Computed values

At the SevenNet-l3i5 (machine-learned potential) level, ZnS in P63/mmc shows an energy relative to the P63mc phase of 301.9 meV per atom. According to PET-OMat-S (machine-learned potential), wurtzite GaN in P6_3mc, #186 (wurtzite input cell) (remark: doubtful: it includes the strain energy of another functional's geometry) has an energy relative to the P63mc phase of -279.8 meV per atom. At the DFT (LDA) level, Mg1 Se1 in R3m, #160 shows an energy relative to the P63mc phase of -2.09 meV per atom. At the DFT (PBE) level, C1 Si1 in P3m1, #156 (remark: doubtful: it includes the strain energy of another functional's geometry) shows an energy relative to the P63mc phase of 0.95 meV per atom. According to DFT (LDA), wurtzite CdS in P63mc (started as wurtzite) (remark: doubtful: it includes the strain energy of another functional's geometry) has an energy relative to the P63mc phase of -0.54 meV per atom. According to r2SCAN+D3(BJ), NdAuPb in P-3m1 (remark: doubtful: it includes the strain energy of another functional's geometry) has an energy relative to the P63mc phase of 68.63 meV per atom. According to DFT (r2SCAN), tetragonal AgI in P4/nmm, #129 (remark: doubtful: it includes the strain energy of another functional's geometry) has an energy relative to the P63mc phase of 9.75 meV per atom. According to DFT (PBEsol), Mo1 N1 in I4/mmm, #139 (remark: doubtful: it includes the strain energy of another functional's geometry) has an energy relative to the P63mc phase of 329.4 meV per atom. At the PBE+D3(BJ) level, Ga1 Te1 in R3m, #160 shows an energy relative to the P63mc phase of -1.69 meV per atom. At the RPBE level, zinc-blende WN (remark: doubtful: it includes the strain energy of another functional's geometry) shows an energy relative to the P63mc phase of 358.2 meV per atom. At the MACE-MPA-0 (machine-learned potential) level, CaGe2 in P6/mmm shows an energy relative to the P63mc phase of 104.1 meV per atom. At the vdW-DF-C09 level, beta-GaSe in P6_3/mmc, #194 shows an energy relative to the P63mc phase of 1.10 meV per atom. At the PBE+D3(BJ)+SOC level, S2 Sn1 in P6_3/mmc, #194 (remark: doubtful: it includes the strain energy of another functional's geometry) shows an energy relative to the P63mc phase of 277.9 meV per atom. At the DFT (LDA) level, rock-salt GeC (remark: doubtful: it includes the strain energy of another functional's geometry) shows an energy relative to the P63mc phase of 808.8 meV per atom. According to DFT (PBE), ordered ZnS0.5Se0.5 in P-4m2, #115 has an energy relative to the P63mc phase of -4.26 meV per atom. According to r2SCAN+rVV10, zinc-blende SnC has an energy relative to the P63mc phase of 1.72 meV per atom.